When Sr-site Ir in orthorhombic Ta2Bi2SrO9 (space group Cmc21) is calculated with DD-RSH-CAM, the d_min(Ir–O), q = +3 is 1.89 Å, the displacement of Ir from the lattice site in charge state +3 is 1.07 Å, the d_min(Ir–O), q = +1 is 1.92 Å, the displacement of Ir from the lattice site in charge state +1 is 1.11 Å, the d_min(Ir–O), q = -1 is 2.04 Å and the displacement of Ir from the lattice site in charge state -1 is 1.07 Å. When Ga-site Ir in alpha-Ga2O3 is calculated with HSE06, the d_min(Ir–O), q = 0 is 2.03 Å and the displacement of Ir from the lattice site in charge state 0 is 0.14 Å.